Simulation summary

* MgGe3S2Se2 in R-3m: r2SCAN (remark: doubtful) conduction-band effective mass 0.29 m0
* TlMgInI2Br4 in C2: LDA conduction-band effective mass 0.66 m0
* MgAsO3 in R-3: PBEsol conduction-band effective mass 0.70 m0
* Mg3Zn3Se4Te2 in P3m1: AM05 conduction-band effective mass 0.16 m0